Ag6PO5Br in F-43m was studied in DFT (r2SCAN) (remark: without LO-TO splitting), where its highest Γ-point phonon frequency equals 972 cm^-1.

Within r2SCAN+D3(BJ), C₄F₆ in R3̄m (biaxial ε_∥ = +3%, (0001) plane) (remark: without LO-TO splitting) is found to have a highest Γ-point phonon frequency of 2385 cm^-1.